Calculated properties

Formula  Space group  Case  Method  Remark  ΔEf [eV/atom]  experiment
FeMg₄Ni₄Ru₃Ta₄  P4̄3m  -  rev-vdW-DF2  doubtful: it includes the strain energy of another functional's geometry  -0.19  -
Au₄Ba₂GaGe₃  P4̄m2  -  DFT (r2SCAN)  -  -0.56  -
Ba₃CoCu₂La₆  P3̄1m  -  mBEEF  doubtful: it includes the strain energy of another functional's geometry  0.01  -
Al₄Co₂RhRu  I4/mmm  -  DFT (r2SCAN)  -  -0.76  -
MoPt₂S₄Se₂  P6̄m2  -  hybrid DFT (HSE06)  doubtful: it includes the strain energy of another functional's geometry  -0.05  -
Co₄RhTi₃  R3̄m  -  DFT (r2SCAN)  -  -0.29  -
LiHfCoGe  F-43m  -  hybrid DFT (HSE06)  -  -0.44  -
Co₇GeSi₆  P4/mmm  -  DFT (r2SCAN)  doubtful: it includes the strain energy of another functional's geometry  -0.29  -
dimolybdenum nitride (Mo₂N)  P4₂/mnm  -  WC  -  -0.45  Mo2N (phase not stated): formation enthalpy = -19.5 kcal/mol (298 K)
TaMoCo6  I4mm  -  SevenNet-0 (machine-learned potential)  -  -0.14  -
BeCuSe₂  I4̄2d  -  BEEF-vdW  -  -0.39  -
NbPt2Al5  I4/mmm  -  DFT (LDA)  doubtful: it includes the strain energy of another functional's geometry  -0.65  -
Al₄As₃In₂Sb₃  P3m1  -  DFT-PBEsol  -  -0.16  -
GeVW  P4/nmm  -  mBEEF  -  0.00  -
MoCu3Te4  P-43m  -  PET-OMat-S (machine-learned potential)  -  -0.13  -
As₆Ga₃In₄Sb  R3m  -  DFT (r2SCAN)  -  -0.36  -
Cr₃Ge₂Mn₃  R32  -  r²SCAN+rVV10  -  0.13  -
TaRh  Cmmm  -  SOGGA  -  -0.43  -
AgAuCu₃In  P3̄m1  P3̄m1-type order, 0% pairs of dissimilar atoms  DFT (r2SCAN)  -  0.02  -
BaCa3Se4  Cmmm  -  DFT-PBEsol  -  -2.01  -
OPtTi₃  Pm3̄m  -  MS-B86bl  -  -1.49  -
Al₂FeIr₂MnTi₂  P4̄m2  -  SCAN+rVV10  doubtful: it includes the strain energy of another functional's geometry  -0.91  -
ordered NiSn₀.₂₅Si₀.₇₅  Cmm2  -  OFR2  -  -0.21  -
H₅IrSr₂  I4mm  -  DFT (r2SCAN)  -  -0.70  -
Sn2STe3  P-3m1  -  DFT (LDA)  doubtful: it includes the strain energy of another functional's geometry  -0.16  -
Pd₂Se₃  Cmcm  -  MACE-MPA-0 (machine-learned potential)  doubtful: it includes the strain energy of another functional's geometry  -0.26  -
InBi3STe5  Cm  -  hybrid DFT (HSE06)  doubtful: it includes the strain energy of another functional's geometry  -0.30  -
Al₆CuLa₆PdSi₄  P6̄2m  -  DFT (r2SCAN)  -  -0.66  -
Cu4Zn2SiGeSe4Te4  Amm2  -  DFT-PBEsol  -  -0.23  -
ordered Mg₀.₅Zn₀.₅HfPt₂  R3̄m  -  r²SCAN+SOC  -  -0.96  -
SnBr2  P42/mnm  -  PET-MAD-S 1.6 (machine-learned potential)  doubtful: it includes the strain energy of another functional's geometry  -0.91  SnBr2 (Pnma): formation enthalpy = -61 kcal/mol
BaCuBi  P63/mmc  -  DFT-PBEsol  -  -0.56  -